Computed values

tetragonal UCs2S4 in I4/mmm | HSE | enthalpy of formation: -1.46 eV per atom
PdAl2 in Fm-3m | DFT-LDA | enthalpy of formation: -0.65 eV per atom
rhombohedral FeBiO3 in R-3c | GGA-PBEsol (remark: doubtful) | enthalpy of formation: -1.24 eV per atom
monoclinic Bi2La8Te4SeS in C2/m | GGA-PBEsol | enthalpy of formation: -1.58 eV per atom
tetragonal Rh8Mo in I4/mmm | MS-B86bl (remark: doubtful: it includes the strain energy of another functional's geometry) | enthalpy of formation: -0.13 eV per atom
orthorhombic SnGd4PTe2 in Imma, C2/m configuration, 62% heteroatomic pairs | HSE (remark: doubtful: it includes the strain energy of another functional's geometry) | enthalpy of formation: -1.36 eV per atom
Ba2LaAcO4I2 in Amm2 | HSE | enthalpy of formation: -2.97 eV per atom
tetragonal AgCuNi8La4Sb6 in I-42m | GGA-PBEsol | enthalpy of formation: -0.66 eV per atom
hexagonal MoHgF6 in P63/mmc | PET-MAD-S 1.6 (machine-learned potential) (remark: doubtful: it includes the strain energy of another functional's geometry) | enthalpy of formation: -2.32 eV per atom
tetragonal GaCu2Fe in P4/mmm | GGA-PBEsol | enthalpy of formation: -0.06 eV per atom
tetragonal Ru2N in I41/amd | PBEsol+SOC | enthalpy of formation: 0.42 eV per atom
orthorhombic In3BP2As2 in Cmm2 | r²SCAN | enthalpy of formation: -0.15 eV per atom